First-principles data

[r²SCAN] Σ3 (110) twist grain boundary in fcc Ir: shortest Ir–Ir interatomic distance = 2.56 Å